First-principles data

| Compound | Symmetry | Case | lab value | Method | Calculated bandgap energy [eV] |
|---|---|---|---|---|---|
| titanium tin nitride (Ti2SnN) | R3m | - | - | r2SCAN | 0.00 |
| α-quartz GeO2(10-11) | - | slab thickness = 3.4 Å | bulk GeO2 (hexagonal, quartz type, P3121): band gap 6.6 eV | HSE06 | 2.14 |
| intermetallic MgY2Rh3(10-10) | P-3m1 | slab thickness = 4.0 Å | - | HISS | 0.00 |
| intermetallic TiV(001) | P4/nmm | slab thickness = 6.4 Å | - | HISS | 0.00 |
| intermetallic CoNi2Au6Ga6 | R3 | - | - | HISS | 0.00 |
| ordered Cd0.25Hg0.25Mg0.5S0.25Se0.75 | Cm | - | - | HSE06 | 1.57 |
| hafnium indium sulfide (Hf6In2S) | Fm-3m | (111) facet, slab thickness = 5.3 Å | - | r²SCAN+D3(BJ) | 0.00 |
| ordered SnGe0.5Si1.5C | Pm | - | - | HSE06 | 0.00 |
| Sr2AgSbO6 | I4/m | - | - | TM | 0.76 |
| ordered Sn1.5Ge2.5C(100) | Imm2 | slab thickness = 7.7 Å | - | r2SCAN | 0.00 |
| NaCl-type PuAs | - | - | - | LDA | 0.00 |
| barium strontium scandium oxide (BaSr2Sc2O6) | I4/mmm | (101) facet, slab thickness = 4.0 Å | - | HSE06 | 4.00 |
| intermetallic Zr6FeCo5 | Cmmm | - | - | HSE06 | 0.00 |
| ordered Cs0.5Rb0.5YSe2(11-20) | P-6m2 | slab thickness = 8.4 Å | - | N12-SX | 3.14 |
| VWAsP | Pmn21 | (010) surface, 17.1 Å film | - | HSE06 | 0.00 |
| Sr4CaS5 | I4/mmm | - | - | BLYP | 2.55 |